First-principles data

Crystal  Space group  Case  Method  Remark  Result
CuPd  Pm-3m, no. 221  slip on (110) with slip vector [001]  r2SCAN  not checked against measurements  unstable stacking-fault energy, relaxed only along the normal 953 mJ/m²; fractional slip displacement at the energy maximum, relaxed only along the plane normal 0.5; peak restoring shear stress from the GSFE curve, normal-only relaxation 10.74 GPa
a-InGaZnO4 (cooling rate 3 K/ps)  -  O atom (bonded to 2 In, 1 Ga and 1 Zn; 3.22 Å from the defect) at interstitial H (charge -1; as a hydroxyl; nearest metals Ga at 2.4 Å, In at 2.5 Å, In at 2.8 Å, In at 3.2 Å and Zn at 3.3 Å)  HSE06 on r2SCAN geometries  such values missed their lab check; a learned potential made the glass; it may ionize in a larger cell; metals trap two of the electrons, and in HSE06 such forms are almost never as stable as charge +1; includes a lasting rearrangement of the glass; the sign means little, as η is near 1  ¹⁷O QCC (C_Q) 2.07 MHz
SiO2 on the polar planes of SiC (4H polytype, model 4)  -  C atom (bonded to 1 H at 1.09 Å and 3 Si at 1.86 to 1.88 Å; 0.8 Å into the 4H-SiC from the interface at the C face (000-1) of 4H-SiC) in a stack  PBEsol ΔSCF on HSE06 geometries  atoms' shifts narrowly missed their lab check; one small model of the interface  C 1s CLS vs. mean BE inside 4H-SiC 0.22 eV; C 1s ΔBE (initial state only, vs. 4H-SiC interior average) -0.16 eV; final-state screening component of the C 1s XPS shift from the mean line in the bulk-like region of the 4H-SiC 0.38 eV
rutile-type TiO2 with 2 substitutional Al on the Ti sublattice and 1 vacancy on the O sublattice per 8-formula-unit cell  -  (001) film commensurately strained to a RuO2 substrate, minimum-energy configuration among those examined, Cm symmetry, ideal rutile axes ordered a ≤ b  PBEsol  not checked against measurements  a 4.467 angstrom; cell length b 4.467 angstrom; c-axis length 2.986 angstrom; V_cell/Z 29.77 Å3; largest departure of a unit-cell angle from 90° 1.9 degrees
InP  -  vacancy-N pair (V_{P}–N_{P}), defect charge +3, Cs point symmetry  RPBE at r2SCAN's lattice  -  shortest N–In bond length at the defect (64-site supercell, single k-point) 2.169 angstrom
an O vacancy near the interface of amorphous Al2O3 on amorphous InGa3Zn2O8  -  1.3 Å into the amorphous Al2O3 from interface 2, total charge +2, reaction: H in the O vacancy + H on a nearby anion → the vacancy + H2  HSE06 + transition-state theory with a kT/h prefactor  one path at one site in one model; not checked against measurements  zero-point-corrected log10 of the reverse reaction rate in s⁻¹ at 125 °C 7.2; zero-point-corrected log10 of the reverse reaction rate in s⁻¹ at 400 °C 9.8
gas-phase reaction TiF4 + H2 → TiHF3 + HF  -  -  transition-state theory on CCSD(T)//PBE0-D3(BJ)  not checked against measurements; the saddle lies below the separated products  log10 of the pseudo-first-order rate coefficient (s⁻¹) at 200 °C under 100 Pa of the co-reactant -15.4; log10 of the pseudo-first-order rate coefficient (s⁻¹) at 300 °C under 100 Pa of the co-reactant -11.9; log10 of the pseudo-first-order rate coefficient (s⁻¹) at 400 °C under 100 Pa of the co-reactant -9.4
Pd2Al3  P-3m1, no. 164  Pd excess of 0.2 at.%  PBEsol + transition-state theory with r2SCAN vibrations  the same calculation in r2SCAN missed its lab check on diffusion in compounds; a lower path may exist  activation energy for net-transport (non-tracer) diffusion of Al in the basal plane at 300 °C 1.65 eV; log10 D of Al (D in cm²/s, net transport, not tracer) at 100 °C, perpendicular to the c axis -21.1; log10 D of Al (D in cm²/s, net transport, not tracer) at 300 °C, perpendicular to the c axis -13.3; log10 D of Al (D in cm²/s, net transport, not tracer) at 400 °C, perpendicular to the c axis -11.2
Al(CH3)I2 surface species on an Al3Ta(110) slab with aluminum termination  -  -  rev-vdW-DF2  -  d(Al_ads–Ta_surf), shortest 2.78 angstrom; d_min(Al_ads-Al_surf) 2.94 angstrom; d(I_ads–Al_surf), shortest 2.75 angstrom; Al–C bond length in the adsorbate 1.99 angstrom; C–H bond length in the adsorbate 1.10 angstrom; largest Al-I bond length inside the adsorbate 2.85 angstrom
stepped Si(001)-(2×1) with rebonded SB steps, H-terminated except at the reaction site  -  reaction SiH2Cl* + H* → SiH2* + HCl(g) (elimination from an adsorbed fragment; the group's Cl leaves with the other site's H, and its Si atom bonds to that site) at two neighbouring rebonded atoms at a step's foot (Si-SiH2Cl and Si-H), 4.73 nm² surface cell  transition-state theory on RPBE//r2SCAN+rVV10  not checked against measurements  log10(k/s⁻¹) at 400 °C -8.6; log10(k/s⁻¹) at 600 °C -3.6; log10(k/s⁻¹) at 800 °C -0.5; log10(k/s⁻¹) at 1000 °C 1.7
amorphous phase of In-Ga-Zn-O with 5:1:6 cation stoichiometry  -  Zn atom (bonded to 4 O; 3.78 Å from the defect) at an O vacancy (charge +2; the missing O was bonded to 1 In and 3 Zn; nearest metals Zn at 1.8 Å, Zn at 2.4 Å, Zn at 2.5 Å, Zn at 2.9 Å and In at 3.2 Å)  r2SCAN  not checked against measurements; a learned potential made the glass; without the cell's charged background, about 0.2 eV higher per unit of positive charge; with the core hole its sign may differ  initial-state Zn 1s binding energy relative to the average for zinc in the defect-free film -0.23 eV; initial-state Zn 1s core-level binding energy shift relative to the same atom in the defect-free structure -0.31 eV
gaseous RhBr3  -  name: rhodium tribromide  ωB97M-V//ωB97X-D3(BJ)  a ground state's spin is unsure  electronic energy difference (triplet minus singlet) 0.15 eV; electronic energy of the S = 2 state with respect to the S = 0 state 0.40 eV
Re  P63/mmc, no. 194  I2-type BSF on (0001), normal strain of −3% across the plane (negative = compressive), σ_⊥ held at the resulting value and its work included  r2SCAN  not checked against measurements  fault energy per unit area 219 mJ/m²
Si monovacancy near the interface between HfO2 and Si(001)  -  at a depth of 8.5 Å in the Si from interface 1, between its upper (001) surface and HfO2, site bound to 4 Si  r2SCAN  one site in one model; shallow levels aren't counted; the defect moves or rebonds away from this site  stable charge state q for E_F = E_V (Si) 1 e; most stable charge state for a Fermi level at the Si conduction-band edge -1 e
Ru(0001) surface with a 1/4 ML p(2×2) oxygen adlayer in hcp hollow sites  -  C atom (bonded to 3 H and N; one of 2 alike) of intact adsorbed 1,3-dimethylimidazol-2-ylidene, adsorbed at a surface density of 0.99 × 10¹⁴ per cm²  RPBE ΔSCF on r2SCAN+rVV10 geometries  its lab check passed, but had no case like this; a bond of the surface opens  BE(C 1s) relative to the Fermi edge with single-line experimental calibration 286.18 eV
amorphous phase of In-Ga-Zn-O with 1:2:1 cation stoichiometry  -  In atom (neighbours O at 2.01, 2.18, 2.25, 2.49 and 2.58 Å; H at 1.82 Å; nearest metal In at 3.04 Å; 1.82 Å from the defect) at an O vacancy holding two H (charge 0; as two H on metals; the missing O was bonded to 3 In; nearest metals In at 2.1 Å, In at 2.1 Å, In at 2.1 Å, Ga at 3.2 Å and Zn at 3.7 Å)  HSE06 on r2SCAN geometries  such values missed their lab check, which had only other elements; a learned potential made the glass  ¹¹⁵In NMR quadrupolar coupling parameter C_Q -459 MHz; quadrupole asymmetry parameter η 0.51
Ir  Fm-3m, no. 225  suspended (111)-oriented film, 1.11 nm in thickness,, 5 atomic planes, ordered array of 7.8 Cl adatoms per nm² on the upper surface  RPBE on rescaled r2SCAN geometries  not checked against measurements; the adsorbed atoms are so close that they probably repel and overlap  adsorption energy per Cl atom relative to ½ Cl2 (negative = bound, no ZPE) -0.81 eV
Si–Si cleavage through H3PO4-assisted water attack on SiH(SiH3)2-SiH3 (a molecular model of silicon) in aqueous solution  -  associative pathway, 3 additional explicit waters, etchant concentration 1 mol/L  LC-ωPBE-D3(BJ)/SMD//B3LYP-D4  this method missed its lab check; in ωB97M-V/SMD it lies below a neighboring minimum, so is no barrier from that side  first transition-state Gibbs energy referenced to infinitely separated reactants (silicon–oxygen bond formation and 2 hydrogen transfers, 25 °C) 143.7 kJ/mol
the reaction CH3C(CH3)O* → CH3CCH3* + O* on Si-terminated C54-TiSi2(111)  -  -  rev-vdW-DF2  this method missed its lab check  transition-state energy relative to the adsorbed reactant 0.53 eV; saddle-point energy with respect to the gaseous reactant -0.64 eV
α-cristobalite SiO2(101) with 4.9 NH2 per nm²  -  C atom (in C9H24HfN3; bonded to 3 H and N; one of 3 alike) of the adsorbed product of the step N-H* + Hf(NEtMe)4 → N-Hf(NEtMe)3* + HNEtMe, coverage 0.61 per nm²  r2SCAN+rVV10  one of several forms of this termination; the surface is metastable, as it has a lower form; the product may have lower forms  shortest C–H bond 1.09 angstrom; longest C–H bond length 1.10 angstrom; r(C-N) 1.44 angstrom; height along the surface normal, measured from the adsorbate-free slab's topmost heavy atom 4.2 angstrom
the aqueous equilibrium [Co(H2O)6]²⁺ + P2O7⁴⁻ ⇌ [Co(P2O7)(H2O)4]²⁻ + 2 H2O  -  ligand, in any protonation state: pyrophosphate  LC-ωPBE-D3(BJ)/SMD//B3LYP-D4 with no outer waters  the same calculation in ωB97M-V/SMD missed its lab check; the method's mean absolute error on like measurements is 8.8 log units  log10 of the association constant at 25 °C 28.1
beta-Si3N4  P63/m  Y on Si's site, charge +1, spin 1, about Cs symmetry, nucleus: N with 3 Si at 1.74 to 1.78 Å, 2.78 Å from the atom with the most spin, mean of 2 alike  HSE06  -  isotropic ¹⁴N hfcc 4.00 MHz; ¹⁴N anisotropic hyperfine constant b (A∥ = a + 2b) 3.11 MHz; C_Q(¹⁴N) -1.36 MHz; η 0.10; spin-up minus spin-down electron count in the atom's Voronoi cell 0.105 electrons; integrated s spin density inside the atomic PAW sphere 0.004 electrons
peroxide defect (q = +2) formed by hole self-trapping in amorphous In-Ga oxide with In:Ga = 3:1  -  on atoms within a few Å of an O site at the VBM, initial O–In bond lengths 2.05, 2.14 and 2.19 Å, E_F at the CBM, relative to the pristine film  HISS  a learned potential made the glass; not checked against measurements, and a related check on crystals missed; one site in one model  defect formation energy E^f[X^q] for q = +2 2.95 eV
GaF3···SiH4 precursor complex on the gas-phase silylation pathway to Ga(SiH3)F2 + HF  -  S = 0  ωB97X-D3(BJ)  -  H–F separation for the bond created by the reaction 2.71 angstrom; Mayer bond order (MBO) of the H–F bond created during the reaction 0.00